DFT results

1. Hf3Ni2Ga (P4/mmm): PET-OMat-S (machine-learned potential) frequency of the lowest Γ-point optical mode (negative values denote imaginary frequencies) 47.28 cm^-1
2. SrCr2C2 (I4/mmm), +1% biaxial strain in the (001) plane, other dimensions held: PBEsol frequency of the lowest Γ-point optical mode (negative values denote imaginary frequencies) 82.98 cm^-1
3. Mg4TaPN6 (Cm): r2SCAN frequency of the lowest Γ-point optical mode (negative values denote imaginary frequencies) 169.7 cm^-1, one-third of the trace of the high-frequency dielectric tensor 4.529, polarization-averaged long-wavelength refractive index 2.128
4. rock-salt InN, sheared by +4.5% between the [110] and [001] axes: GFN1-xTB (tight binding) frequency of the lowest Γ-point optical mode (negative values denote imaginary frequencies) 252.2 cm^-1
5. Li2Mg2TlGaO6 (C2), ε_biax = +0.75% in the (001) plane: PBEsol frequency of the lowest Γ-point optical mode (negative values denote imaginary frequencies) 124.0 cm^-1, one-third of the trace of the high-frequency dielectric tensor 4.488, polarization-averaged long-wavelength refractive index 2.118
6. KTlS5 (Cm): r2SCAN frequency of the lowest Γ-point optical mode (negative values denote imaginary frequencies) 40.06 cm^-1, one-third of the trace of the high-frequency dielectric tensor 4.633, polarization-averaged long-wavelength refractive index 2.152
7. ZrTi2Pt3Si3 (P3m1), ε_biax = +1% in the (0001) plane: PBEsol frequency of the lowest Γ-point optical mode (negative values denote imaginary frequencies) 72.92 cm^-1, one-third of the trace of the high-frequency dielectric tensor 17.70, polarization-averaged long-wavelength refractive index 4.207
8. Sr2ZnO2I2 (C2/m): PBEsol frequency of the lowest Γ-point optical mode (negative values denote imaginary frequencies) 53.42 cm^-1, one-third of the trace of the high-frequency dielectric tensor 4.484, polarization-averaged long-wavelength refractive index 2.118
9. ordered Mg0.875Cd0.125O (Pmmm): r2SCAN frequency of the lowest Γ-point optical mode (negative values denote imaginary frequencies) 126.3 cm^-1, average κL at 300 K 12.12 W m⁻¹ K⁻¹, lattice thermal conductivity (κxx + κyy + κzz)/3 at 300 K with one isotope per element 12.49 W m⁻¹ K⁻¹
10. Mg2CdN2 (C2/m): SevenNet-l3i5 (machine-learned potential) frequency of the lowest Γ-point optical mode (negative values denote imaginary frequencies) 53.91 cm^-1
11. CaCuO2 (P4/mmm), -1% uniaxial strain along [100]: PBEsol frequency of the lowest Γ-point optical mode (negative values denote imaginary frequencies) 108.3 cm^-1
12. YPdIn (P-62m): PBEsol frequency of the lowest Γ-point optical mode (negative values denote imaginary frequencies) 82.78 cm^-1